Bi4O4SeTe (No. 12), under uniaxial strain of +1.5% in the [001] direction | MACE-MPA-0 (machine-learned potential) | E_strained − E_unstrained 1.249 meV/atom | applied uniaxial stress (σ > 0 for tension) 1.356 GPa
Ag3SeS2 (P4/mmm) | PBE | V/N 18.6 Å3/atom
bcc gold | vdW-DF-cx | average electron speed at the Fermi level 14.26 10⁵ m/s | modulus of rigidity (Hill average) 23.32 GPa | E_VRH 66.76 GPa | elastic modulus C11 162.3 GPa | elastic modulus C12 161.8 GPa | elastic modulus C44 76.52 GPa; vs experiment: Au (Fm-3m): Young's modulus 80 GPa; Au (fcc, Fm-3m): shear modulus 27.9 GPa
antifluorite Na2S (Fm-3m), -0.5% biaxial strain in the (001) plane | PBE+D3(BJ) | E_strained − E_unstrained 0.305 meV/atom | average of the two in-plane principal stresses (tension taken as positive) -0.326 GPa